DFT results

magnesium aluminum oxide spinel (Fd3̄m, cubic), Pd on the Al site (Pd_Al) by r²SCAN with HSE06 band edges => zero-phonon line for hole capture in charge state -1 3.97 eV, reorganization energy for hole capture by the q = -1 defect 1.25 eV, average phonon energy for hole capture in charge state -1 63 meV, lower-bound Huang-Rhys factor for capture of a hole by the defect with charge -1 19.9, ΔEb (classical, nonradiative hole capture, q = -1) 1.47 eV, luminescence band width at 300 K for capture of a hole by the defect with charge -1 0.72 eV
HfO2 (P42/nmc), vanadium (V, which isn't a vacancy) on Hf's site by DFT-HSE06 (remark: a charge may not be stable; this method missed its lab check on levels) => ZPL position for electron capture by a center of charge 0 3.51 eV, lattice relaxation energy for electron capture by the 0 charge state 1.54 eV, mean phonon energy ħω for electron capture at q = 0 72 meV, lower limit of the Huang-Rhys parameter for electron capture at q = 0 21.4, classical barrier for nonradiative electron capture in the 0 charge state 0.62 eV, luminescence band maximum for radiative capture of an electron by the defect with charge 0 1.96 eV
YAl₃N₄ (Cm, monoclinic), Be on the Al site (Be_Al), atomically ordered alloy, substitution at the 2a Wyckoff site, 4 neighbouring N atoms, average site–N distance 1.92 Å by DD-RSH-CAM (remark: this method missed its lab check on levels) => ZPL position for electron capture by a center of charge 0 2.38 eV, lattice relaxation energy for electron capture by the 0 charge state 0.89 eV, mean phonon energy ħω for electron capture at q = 0 64 meV, lower limit of the Huang-Rhys parameter for electron capture at q = 0 13.9, classical barrier for nonradiative electron capture in the 0 charge state 0.62 eV, luminescence band maximum for radiative capture of an electron by the defect with charge 0 1.49 eV
zinc-blende boron monophosphide, Au interstitial (Auᵢ) by DD-RSH-CAM (remark: a lower state may be missing; a charge may not be stable; this method missed its lab check on levels) => zero-phonon line for hole capture in charge state 0 1.42 eV, reorganization energy for hole capture by the q = 0 defect 0.35 eV, average phonon energy for hole capture in charge state 0 30 meV, lower-bound Huang-Rhys factor for capture of a hole by the defect with charge 0 11.7, ΔEb (classical, nonradiative hole capture, q = 0) 0.81 eV, PL peak position for radiative hole capture by the 0 charge state 1.07 eV
stibnite antimony(III) sulfide (Pnma, orthorhombic), C on the Sb site (C_Sb), at the 4c position, 5 × S at ⟨d⟩ = 2.70 Å by DD-RSH-CAM (remark: a charge may not be stable; this method missed its lab check on levels) => zero-phonon line for hole capture in charge state -1 1.58 eV, reorganization energy for hole capture by the q = -1 defect 0.31 eV, average phonon energy for hole capture in charge state -1 36 meV, lower-bound Huang-Rhys factor for capture of a hole by the defect with charge -1 8.8, ΔEb (classical, nonradiative hole capture, q = -1) 1.28 eV, PL peak position for radiative hole capture by the -1 charge state 1.27 eV
B-Nb2O5 (C2/c), Ir on Nb's site by DFT-HSE06 (remark: a charge may not be stable) => zero-phonon line for hole capture in charge state -1 2.26 eV, reorganization energy for hole capture by the q = -1 defect 0.96 eV, average phonon energy for hole capture in charge state -1 72 meV, lower-bound Huang-Rhys factor for capture of a hole by the defect with charge -1 13.4, ΔEb (classical, nonradiative hole capture, q = -1) 0.44 eV, PL peak position for radiative hole capture by the -1 charge state 1.30 eV
fluorite calcium difluoride, Se on the F site (Se_F) by r²SCAN with HSE06 band edges (remark: this method missed its lab check on levels) => zero-phonon line for hole capture in charge state -1 5.11 eV, reorganization energy for hole capture by the q = -1 defect 1.29 eV, average phonon energy for hole capture in charge state -1 46 meV, lower-bound Huang-Rhys factor for capture of a hole by the defect with charge -1 28.0, ΔEb (classical, nonradiative hole capture, q = -1) 2.83 eV, luminescence band width at 300 K for capture of a hole by the defect with charge -1 0.68 eV
luzonite-type Ga₃AlAs₄, Pt on the Ga site (Pt_Ga), chemically ordered alloy by DFT-HSE06 => ZPL position for electron capture by a center of charge 0 0.87 eV, lattice relaxation energy for electron capture by the 0 charge state 0.18 eV, mean phonon energy ħω for electron capture at q = 0 23 meV, lower limit of the Huang-Rhys parameter for electron capture at q = 0 7.5, classical barrier for nonradiative electron capture in the 0 charge state 0.68 eV, luminescence band maximum for radiative capture of an electron by the defect with charge 0 0.70 eV